DFT results

Crystal, Symmetry, Theory, Theoretical band-gap energy [eV]
Rb2SBr4, No. 139, HSE06 hybrid DFT, 3.13
V6CSb, No. 148, r2SCAN meta-GGA, 0.00